DFT results

PBE gives a neutral Sn vacancy defect (VSn) in zincblende tin carbide (32-atom host supercell) an average outward relaxation of the first-neighbor shell around the defect of 0.225 Å and a largest atomic shift in the host crystal of 0.225 Å.

r²SCAN predicts that La substituting for Th in ThTc2Si2 (I4/mmm) (under +1.6% of biaxial strain in the (001) plane (on the ordered crystal's own axes), 1 in 5) has a ΔE_sub of 0.41 eV.